Computed values

Formula, Space group, Functional, Bulk modulus [GPa]
YPdAs2, "P4/nmm, #129", DFT-PBEsol, 97
HgCdZnSe3, "Imm2, #44", DFT-r2SCAN, 55
KYbSe2 (potassium ytterbium diselenide), "P6_3/mmc, #194", DFT-PBEsol, 41
CsLiTeBr4Cl2, "C2, #5", DFT-r2SCAN, 12